[r2SCAN+rVV10] Rb5ZnO2Te (P4/mmm): net spin moment (with spin-orbit coupling) = 0.84 μB per formula unit
[r2SCAN+rVV10] La₆IrSe₅ (C2/m): net spin moment (with spin-orbit coupling) = 0.72 μB per formula unit
[DFT (r2SCAN)] Mn₃Sn (Pmmn): net spin moment (with spin-orbit coupling) = 3.14 μB per formula unit
[r2SCAN+U] Cs₃SrPu₂O₉ (Cm): net spin moment (with spin-orbit coupling) = 0.92 μB per formula unit
[r2SCAN+rVV10] La₄FeBi₂ (I4/mmm): net spin moment (with spin-orbit coupling) = 0.14 μB per formula unit
[DFT (r2SCAN)] Y₂ScAuC (P4/mmm): net spin moment (with spin-orbit coupling) = 0.00 μB per formula unit
[DFT (r2SCAN)] Sr₁₁Re₄O₂₄ (I4₁/a): net spin moment (with spin-orbit coupling) = 1.87 μB per formula unit
[r2SCAN+rVV10] Y₆IrBr₁₀ (P1̄): net spin moment (with spin-orbit coupling) = 0.94 μB per formula unit
[DFT (r2SCAN)] Y₃IrSn₂ (Pnma): net spin moment (with spin-orbit coupling) = 0.25 μB per formula unit
[DFT (r2SCAN)] La₃Rh₆Sb₂ (Im3̄m): net spin moment (with spin-orbit coupling) = 0.47 μB per formula unit
[DFT (r2SCAN)] Hf₂V₃W (R3̄m): net spin moment (with spin-orbit coupling) = 0.16 μB per formula unit
[DFT (r2SCAN)] Co3GaSn5 (C2/m): net spin moment (with spin-orbit coupling) = 1.19 μB per formula unit
[DFT (r2SCAN)] Rb₂AlPu₃O₁₂ (R3̄m): net spin moment (with spin-orbit coupling) = 4.76 μB per formula unit
[r2SCAN+rVV10] RbCuTiTe₂Se (P2₁/m): net spin moment (with spin-orbit coupling) = 0.08 μB per formula unit
[DFT (r2SCAN)] MoNi₃Pt₂ (C2/m): net spin moment (with spin-orbit coupling) = 1.09 μB per formula unit
[r2SCAN+U] BaCr2PaO8 (P-1): net spin moment (with spin-orbit coupling) = 3.00 μB per formula unit